Computed values

Sc4ZrAu in P4/mmm by DFT-r2SCAN -> D(E) averaged from about 0.2 eV below to about 0.2 eV above EF 1.363 states/eV per atom
zinc silicon phosphide in Aem2, cell parameters taken from ZnGeP2 by DFT-HSE06 -> calculated Eg 0.96 eV; vs measured: unstrained ZnSiP2 (chalcopyrite, I-42d): band gap = 2.1 eV
MnFeGe in Pmmn, +2.4% (001) biaxial strain, out-of-plane dimension fixed by DFT-PBEsol -> D(E) averaged from about 0.2 eV below to about 0.2 eV above EF 0.594 states/eV per atom, spin polarisation near the Fermi level -45.58 %, maximum local spin moment 2.845 μB, E_MAE (easy axis > 0) -0.080 meV per atom, Ku -0.966 MJ/m³, orbital moment of the most magnetic element 0.027 μB
FePt2Ni in P4/mmm, [110]–[001] shear strain: +2.25% by DFT-HSE06 -> D(E) averaged from about 0.2 eV below to about 0.2 eV above EF 0.267 states/eV per atom, spin polarisation near the Fermi level -39.50 %, maximum local spin moment 3.735 μB
Sc2Sn2O7 in C2/m by DFT (LDA) -> formation energy per atom -2.67 eV/atom
rutile VO2 in P42/mnm, +1.5% shear strain between [001] and [100] by DFT-HSE06 (remark: doubtful: the cells may be in different spin or electronic states, so their differences needn't come from the stated change) -> maximum local spin moment 0.899 μB, strain energy -31.48 meV per atom
magnesium acetylide in P42/mnm, +1.5% (110) biaxial strain, out-of-plane dimension fixed by mTASK (remark: doubtful) -> harmonic average of the effective mass of holes over crystal directions 1.367 m₀
ScRhGe in P-62m, ε = +1.6% along [11-20], all other strain components zero by HISS -> calculated Eg 0.00 eV